r2SCAN meta-GGA run on triclinic copper(II) arsenate (P1̄), (1 0 0) slab, a half layer of Cu termination above O, O, Cu, O and As finished: occupied surface-state energy relative to the VBM = 0.11 eV, unoccupied surface-state position below the conduction band edge = 0.65 eV, half the trace of the surface stress tensor (tensile positive) = 0.5 N/m
r2SCAN meta-GGA run on monoclinic magnesium dimolybdate (P2₁/c), (1 1 2̄) slab, O (out of 3 O) termination above O (out of MoO₂), a half layer of O, O, MoO (out of MoO₂), MoO, 2 O (out of 3 O) and MgO finished: occupied surface-state energy relative to the VBM = 0.69 eV, half the trace of the surface stress tensor (tensile positive) = 0.4 N/m
r2SCAN meta-GGA run on tetragonal ordered Ba₀.₈Sr₀.₂F₂ (I4/m), (1 2 0) slab, Ba₄SrF₁₀ termination above Ba₄SrF₁₀ finished: occupied surface-state energy relative to the VBM = 0.50 eV, half the trace of the surface stress tensor (tensile positive) = 0.3 N/m
r2SCAN+rVV10 run on monoclinic AgC₅O₃NH₄S (C2), (1 0 1) slab, O termination above H finished: occupied surface-state energy relative to the VBM = 0.43 eV, unoccupied surface-state position below the conduction band edge = 0.18 eV, half the trace of the surface stress tensor (tensile positive) = 0.1 N/m
r2SCAN meta-GGA run on SrTaF7 (P21/m), (010) surface, ending in F over F and SrTaF3 finished: occupied surface-state energy relative to the VBM = 0.29 eV, half the trace of the surface stress tensor (tensile positive) = 0.9 N/m
r2SCAN+rVV10 run on BiN2F3 (P21/m), (10-4) surface, ending in 3 F (out of BiN2F3) over BiN2 (out of BiN2F3) and BiN2F3 finished: occupied surface-state energy relative to the VBM = 0.28 eV, unoccupied surface-state position below the conduction band edge = 0.10 eV, half the trace of the surface stress tensor (tensile positive) = 0.0 N/m
r2SCAN meta-GGA run on monoclinic Sr₉Cu₂Zn₄O₁₄ (C2/m), (1 0 0) slab, O termination above SrO₂ finished: occupied surface-state energy relative to the VBM = 0.23 eV, half the trace of the surface stress tensor (tensile positive) = 2.0 N/m
r2SCAN+U run on orthorhombic nickel selenate (Cmcm), (1 1 2) slab, O termination above O finished: occupied surface-state energy relative to the VBM = 0.42 eV, unoccupied surface-state position below the conduction band edge = 0.12 eV, half the trace of the surface stress tensor (tensile positive) = 0.9 N/m
r2SCAN+U run on beta-chromium phosphate, (1 1 2) slab, O termination above O finished: occupied surface-state energy relative to the VBM = 0.20 eV, unoccupied surface-state position below the conduction band edge = 0.65 eV, half the trace of the surface stress tensor (tensile positive) = 2.6 N/m
r2SCAN+U run on trigonal Al₄Cr₂O₉ (P3̄c1), (0001) slab, Al termination above 3 O finished: occupied surface-state energy relative to the VBM = 0.37 eV, half the trace of the surface stress tensor (tensile positive) = -4.1 N/m
r2SCAN meta-GGA run on aragonite-type strontium carbonate, (0 0 1) slab, SrO termination above 2 O finished: occupied surface-state energy relative to the VBM = 0.25 eV, half the trace of the surface stress tensor (tensile positive) = 0.2 N/m
r2SCAN meta-GGA run on GaP2O6F (C2/c), (10-1) surface, ending in PO over GaO4F finished: occupied surface-state energy relative to the VBM = 2.22 eV, half the trace of the surface stress tensor (tensile positive) = -1.2 N/m